First-principles data

[DFT-PBE] ordered CaZr₀.₅Ti₀.₅O₃ in Pmm2: lowest zone-centre optic mode frequency (negative when imaginary) = 74.12 cm^-1
[Stillinger-Weber (force field)] zinc-blende ZnS in F4̄3m, -3.6% isotropic strain within the (001) plane: lowest zone-centre optic mode frequency (negative when imaginary) = 472.7 cm^-1
[DFT-PBEsol] ordered AlP₀.₄As₀.₆ in I4̄m2, +1% strain applied along the [100] axis: lowest zone-centre optic mode frequency (negative when imaginary) = 74.77 cm^-1, orientationally averaged electronic relative permittivity εr,∞ = 9.058, n_avg (long-wavelength limit, mean over directions) = 3.010
[SevenNet-0 (machine-learned potential)] InB₄N₅ in R3m (remark: doubtful: it relaxed to a cell whose proportions differ from the given one's by over 8%): lowest zone-centre optic mode frequency (negative when imaginary) = 58.09 cm^-1
[PET-MAD-S 1.6 (machine-learned potential)] ordered Sn₀.₅Ge₀.₅S₀.₂₅Te₀.₇₅ in Cm: lowest zone-centre optic mode frequency (negative when imaginary) = 43.77 cm^-1
[DFT-PBEsol] ordered Ga₀.₅Al₀.₅P in P4̄m2, -0.75% strain applied along the [001] axis: lowest zone-centre optic mode frequency (negative when imaginary) = 116.3 cm^-1, orientationally averaged electronic relative permittivity εr,∞ = 9.454, n_avg (long-wavelength limit, mean over directions) = 3.075
[DFT-PBEsol] In3GaSb2P2 in Cmm2, at 4 GPa: lowest zone-centre optic mode frequency (negative when imaginary) = 32.93 cm^-1
[DFT-r2SCAN] strontium carbide-I: lowest zone-centre optic mode frequency (negative when imaginary) = 197.8 cm^-1
[DFT-r2SCAN] CuPt-ordered InP₀.₅As₀.₅, +1% strain applied along the [0001] axis: lowest zone-centre optic mode frequency (negative when imaginary) = 50.23 cm^-1
[SevenNet-0+D3(BJ) (machine-learned potential)] Zn₂NCl in P3m1, +1% isotropic strain within the (0001) plane: lowest zone-centre optic mode frequency (negative when imaginary) = 59.37 cm^-1
[DFT-PBE] gallium phosphide, -2% isotropic strain within the (001) plane: lowest zone-centre optic mode frequency (negative when imaginary) = 353.5 cm^-1, orientationally averaged electronic relative permittivity εr,∞ = 10.47, n_avg (long-wavelength limit, mean over directions) = 3.237 [expt.: unstrained GaP (F-43m): electronic permittivity 9.1 (optical dielectric constant), refractive index 3.32]
[DFT-PBE] ordered In₀.₅AlGa₀.₅O₃ in R3: lowest zone-centre optic mode frequency (negative when imaginary) = 154.5 cm^-1, orientationally averaged electronic relative permittivity εr,∞ = 4.021, n_avg (long-wavelength limit, mean over directions) = 2.005, linear birefringence (e-ray index minus o-ray index) = -0.047
[DFT-PBEsol] NiV2 in Fm-3m: lowest zone-centre optic mode frequency (negative when imaginary) = 229.6 cm^-1
[DFT-PBEsol] NaGa₄ in I4/mmm, +1% uniaxial deformation along [001], cell otherwise fixed: lowest zone-centre optic mode frequency (negative when imaginary) = 58.27 cm^-1
[EAM (force field)] W₄Mo₃ in Fmm2: lowest zone-centre optic mode frequency (negative when imaginary) = 57.02 cm^-1
[MACE-MPA-0 (machine-learned potential)] Pt3Cd3Sn2 in Pm (remark: doubtful: it relaxed to a cell whose proportions differ from the given one's by over 8%): lowest zone-centre optic mode frequency (negative when imaginary) = 49.83 cm^-1
[PET-MAD-S 1.6 (machine-learned potential)] TaTi₃Si₃Ge in Pmm2: lowest zone-centre optic mode frequency (negative when imaginary) = -50.53 cm^-1
[MACE-MPA-0 (machine-learned potential)] NbTe2, sheet: lowest zone-centre optic mode frequency (negative when imaginary) = 101.5 cm^-1
[PET-OMAD-S (machine-learned potential)] Ba₂AuSbS₄ in Pmmm: lowest zone-centre optic mode frequency (negative when imaginary) = -90.88 cm^-1
[DFT-PBEsol] BiSbTe₃, isolated sheet, under an in-plane biaxial strain of +1.5%: lowest zone-centre optic mode frequency (negative when imaginary) = 42.52 cm^-1
[rigid-ion Morse (force field)] zirconium silicate in F4̄3m, -1.5% (110) biaxial strain, out-of-plane dimension fixed: lowest zone-centre optic mode frequency (negative when imaginary) = -89.25 cm^-1
[DFT-r2SCAN] ordered Mg₀.₅Zn₀.₅O in Cmmm: lowest zone-centre optic mode frequency (negative when imaginary) = 73.42 cm^-1
[DFT-r2SCAN] HfGe₃O₈ in P4̄2m: lowest zone-centre optic mode frequency (negative when imaginary) = -201.5 cm^-1, orientationally averaged electronic relative permittivity εr,∞ = 4.502, n_avg (long-wavelength limit, mean over directions) = 2.122
[PET-OMAD-S (machine-learned potential)] GeSb₂Se₂Te₂ in Pmm2: lowest zone-centre optic mode frequency (negative when imaginary) = -96.87 cm^-1